Simulation summary

With r2SCAN+rVV10, we obtain for Fm-3m Ag(100) on I41/amd YPO4(100), fit 2 a shortest distance across of 2.31 Å and an interface dipole of 0.0816 eV.